4H-SiC, Si vacancy next to a substitutional vanadium impurity at the Si site, 4H polytype, charge -1, spin 1, on the hexagonal site of Si and the quasi-cubic site of Si, about Cs symmetry, nucleus: Si with 4 C at 1.83 to 1.91 Å, 3.68 Å from the atom with the most spin, mean of 2 alike by DD-PBE0 on HSE06 geometries → net spin within the atom's Voronoi cell 0.009 electrons